| Formula | System | Theory | Remark | 5th peak energy in O K-XANES (of 5 peaks) [eV] |
|---|---|---|---|---|
| amorphous In-Zn-O with In:Zn = 1:2 | O atom (neighbours Zn at 1.99 Å (which has 4 O), Zn at 2.09 Å (4 O), In at 2.10 Å (5 O), In at 2.25 Å (6 O); 1.68 Å from the defect) at an O vacancy (charge +2; the missing O was bonded to 2 In and 2 Zn; nearest metals Zn at 1.9 Å, In at 1.9 Å, Zn at 2.0 Å, In at 2.5 Å and Zn at 3.0 Å), 1 eV smearing, energy calibration from the experimental ZnO peak position | LAK with a full core hole on r2SCAN geometries | such values missed their lab check; a learned potential made the glass | 546.4 |
| amorphous phase of In-Ga-Zn-O with 3:2:1 cation stoichiometry | O atom (neighbours Ga at 1.85 Å (which has 5 O), In at 2.16 Å (6 O), In at 2.23 Å (6 O)), pristine, quenched model 3, 1 eV broadening, energies calibrated against the measured ZnO peak | LAK with a full core hole on r2SCAN geometries | such values missed their lab check; a learned potential made the glass | 545.4 |
| amorphous phase of In-Ga-Zn-O with 1:4:1 cation stoichiometry | O atom (neighbours Ga at 1.80 Å (which has 4 O), Zn at 1.91 Å (4 O), In at 2.39 Å (5 O)), pristine, quenched model 8, 1 eV broadening, energies calibrated against the measured ZnO peak | LAK with a full core hole on r2SCAN geometries | such values missed their lab check; a learned potential made the glass | 545.4 |